Task: estimate the PBEsol, quasi-harmonic to first order result for Heusler AlNi2Sc.
Answer: PBEsol mean coefficient of linear thermal expansion (CLTE) between 300 and 1000 K 13.5 ×10⁻⁶ K⁻¹, PBEsol coefficient of linear thermal expansion (CLTE) at 300 K, averaged over the three axes 12.6 ×10⁻⁶ K⁻¹ and GGA-PBEsol mean Grüneisen coefficient at 300 K 1.85

Task: estimate the PBEsol, quasi-harmonic to first order result for Al2CeNi (Cmcm, orthorhombic).
Answer: PBEsol mean coefficient of linear thermal expansion (CLTE) between 300 and 1000 K 9.5 ×10⁻⁶ K⁻¹, PBEsol coefficient of linear thermal expansion (CLTE) at 300 K, averaged over the three axes 8.4 ×10⁻⁶ K⁻¹, GGA-PBEsol mean Grüneisen coefficient at 300 K 0.88 and (∂P/∂T)_V at 300 K from PBEsol 1.93 MPa/K

Task: estimate the PBEsol, quasi-harmonic to first order result for NaCl-type GeTh.
Answer: PBEsol mean coefficient of linear thermal expansion (CLTE) between 300 and 1000 K 7.2 ×10⁻⁶ K⁻¹, PBEsol coefficient of linear thermal expansion (CLTE) at 300 K, averaged over the three axes 7.0 ×10⁻⁶ K⁻¹, GGA-PBEsol mean Grüneisen coefficient at 300 K 1.31 and (∂P/∂T)_V at 300 K from PBEsol 1.94 MPa/K

Q: What does PBEsol, quasi-harmonic to first order give for Heusler AlHfNi2 (Fm-3m, cubic)?
A: The PBEsol mean coefficient of linear thermal expansion (CLTE) between 300 and 1000 K is 11.4 ×10⁻⁶ K⁻¹, the PBEsol coefficient of linear thermal expansion (CLTE) at 300 K, averaged over the three axes is 10.8 ×10⁻⁶ K⁻¹ and the GGA-PBEsol mean Grüneisen coefficient at 300 K is 1.92.